We ran the study of adsorption in HSE06 (starting from r2SCAN's structures) on the (001) surface of MoRu6Al5 in Immm and found that its ΔE_ads(CO) at the HSE06 level is -2.271 eV.
We ran r2SCAN+rVV10 on Ba3 O6 Se1 in R3̄ and found that its calculated band gap is 3.54 eV.